With HSE06 hybrid DFT, we obtain for B substituting for Zn in zinc-blende ZnSe (F-43m) (1 in 16) (remark: doubtful: it includes the strain energy of another functional's geometry) a substitution energy of 4.26 eV.
Calculations on Zr4S5SeTe2 (Pm) with r²SCAN+D3(BJ) yield a mean spacing of the layers of 6.304 Å.
With r2SCAN meta-GGA, we obtain for Lu substituting for Mg (4-fold site) in Mg3BN3 (P63/mmc) (1 in 24) (remark: doubtful) a net spin moment of the cell of 0.778 μB and a largest spin moment on one atom of 0.022 μB.
With HSE06 hybrid DFT, we obtain for a neutral native vanadium interstitial in VMnMgP2O8F2 (P-1) (30-atom host supercell) (remark: doubtful) a calculated widest gap near the Fermi level of 1.681 eV.
With DFT (PBEsol), we obtain for Ni2PtCo3Fe4(110) surface (P4mm) (8.0 Å thick film) a mean distance to the nearest neighbour of 2.378 Å, a distance between the film's outermost nuclei of 6.237 Å and a shortest distance between two atoms of 2.311 Å.
With HSE06 hybrid DFT, we obtain for substitutional calcium on the titanium site (CaTi) in 1T-titanium(IV) selenide (substituted fraction x = 1/9) a density of states within about 0.4 eV of the Fermi level of 0.222 states/eV per atom.
With EV93, we obtain for PtGeTe(001) surface (P213) (9.4 Å thick film) an electron affinity of 4.13 eV.
With DFT (PBEsol), we obtain for a neutral native aluminum interstitial (Al_i) in AlIn2AsSb2 (I-4m2) (30-atom host supercell) a calculated gap between filled and empty levels of 0.000 eV.
Calculations on a neutral Nb vacancy (site 2 of 3) in CaNb3O8 (Cm) (36-atom cell, from the pure elements) with HSE06 hybrid DFT (remark: doubtful: it includes the strain energy of another functional's geometry) yield a defect formation energy of 7.58 eV.
Calculations on Cu4Zn3 (C2/m) with WC yield a density of states within about 0.4 eV of the Fermi level of 0.265 states/eV per atom.
Calculations on Al3Pd2IrY3(10-10) surface (P-62m) (12.1 Å thick film) with HSE06 hybrid DFT yield a calculated band gap of 0.00 eV.
Calculations on neutral antisite molybdenum on the tungsten sublattice (MoW) (next to 5 S and 1 Te) in MoWS3Te (Pm) (24-atom host supercell) with HSE06+D3(BJ) yield a calculated widest gap near the Fermi level of 1.089 eV and a calculated gap between filled and empty levels of 1.089 eV.